Calculated properties

formula  functional  remark  interfacial distance [Å]
NaCl(110)–TiN(001) interface  r2SCAN+rVV10  -  2.87
Nb₂O₅(100)–La(111) interface  r2SCAN+rVV10  -  0.80
Sn(100) on LaScO3(100) (orthorhombic perovskite structure)  r2SCAN+rVV10  -  2.11
baddeleyite-type HfO₂(1̄11)–Ni(111) interface  r2SCAN+rVV10  -  1.50
BeAl₂O₄(100)–Ni(001) interface  r2SCAN+rVV10  -  1.66
Hf(0001) on SrO(001) (rock salt structure)  r2SCAN+rVV10  -  2.52
Mg-terminated KMgF₃(001)–Mo(110) interface  r2SCAN+rVV10  -  2.49
rutile-type SiO₂(100)–Cr(110) interface  r2SCAN+rVV10  the interface didn't stay intact  1.23